First-principles data

Compound, System, Theory, Remark, "Solute segregation energy, referenced to a substitutional site in bulk Rh (negative values favour segregation) [eV]"
"S in fcc Rh at the Σ = 11 symmetric tilt boundary, GB plane (113), rotation axis [1-10]", "replacing the most tightly squeezed rhodium atom, one solute atom for every 0.84 nm²", r2SCAN meta-GGA, this method missed its lab check, 0.04